## AlCu$_{2}$Pt (space group No. 123)
DFT-PBEsol results
density of states within about 0.2 eV of the Fermi level: 0.401 states/eV per atom
mean Fermi velocity: 6.401 10⁵ m/s
shear modulus (Hill average): 65.18 GPa
Young's modulus (Hill average): 174.9 GPa
elastic constant C11: 241.5 GPa
elastic constant C12: 179.4 GPa

## Cu$_{7}$Co (space group No. 187)
DFT-r2SCAN results
density of states within about 0.2 eV of the Fermi level: 0.561 states/eV per atom
spin polarisation near the Fermi level: -46.08 %
largest spin moment on one atom: 1.895 μB

## MgLaCo2Sb2 (space group P-3m1)
PBEsol+SOC results
density of states within about 0.2 eV of the Fermi level: 0.663 states/eV per atom

## TaWMo4CuIr (space group Pmm2), +2% biaxial strain in the (010) plane
r2SCAN+SOC results
remark: doubtful: the average over energy may be far from the value at the Fermi level itself, and can even change the other way
density of states within about 0.2 eV of the Fermi level: 1.034 states/eV per atom